vdW-DF-C09 gives Sr4Ca4Mg3Ag (P1) (at 2 GPa) (remark: doubtful: the cells may differ in a second way, such as a distortion that only some of them made, so their differences needn't come from the stated change) a density of states within about 0.4 eV of the Fermi energy of 0.933 states/eV per atom. PBEsol gives TlTeS (P21/c) a density of states within about 0.4 eV of the Fermi energy of 0.324 states/eV per atom. HSE06+D3(BJ) predicts that NbZr₃Se₅Te₃ (P3m1) has a density of states within about 0.4 eV of the Fermi energy of 0.266 states/eV per atom. LDA gives Fe₂NiB (Pnma) (sheared by +3% between the [001] and [100] axes) a density of states within about 0.4 eV of the Fermi energy of 0.784 states/eV per atom, a spin polarization ratio near the Fermi energy of -27.61 % and a maximum site-projected spin moment of 2.071 Bohr magnetons.